compound  case  functional  remark  adsorption energy for molecular (undissociated) adsorption, negative if favorable [eV]
bare Mo(110)  WCl5 adsorbed, 1.12 nm² cell  RPBE//r²SCAN+rVV10  not checked against measurements  -3.54
Cu (111), bare  TiBr4 adsorbed on a full inhibitor layer of butanethiol (bound by BuSH → C4H9S* + ½ H2; 6.1 per nm²), cell footprint 1.48 nm²  r²SCAN+rVV10  not checked against measurements  -0.57